DFT results

crystal  space group  theory  remark  result
Hf₄Si₂CO  No. 164  DFT (r2SCAN)  -  C33 258.4 GPa; C44 118.3 GPa; Poisson's ratio (Voigt–Reuss–Hill average) 0.294; polycrystalline P-wave velocity 5.045 km/s; isotropic aggregate VS 2.723 km/s; ΘD (elastic) 366.9 K
Rh₂CoSi  No. 139  DFT-PBEsol  -  C33 337.1 GPa; C44 133.3 GPa; Poisson's ratio (Voigt–Reuss–Hill average) 0.341; polycrystalline P-wave velocity 6.146 km/s; isotropic aggregate VS 3.020 km/s; ΘD (elastic) 437.3 K
Cr₄AlGa  No. 129  DFT (r2SCAN)  doubtful: the cells may be in different spin or electronic states, so their differences needn't come from the stated change  C33 297.8 GPa; C44 111.4 GPa
ZrPd₈  No. 139  DFT-PBEsol  -  C33 248.8 GPa; C44 99.31 GPa; Poisson's ratio (Voigt–Reuss–Hill average) 0.344; polycrystalline P-wave velocity 5.005 km/s; isotropic aggregate VS 2.441 km/s; ΘD (elastic) 330.7 K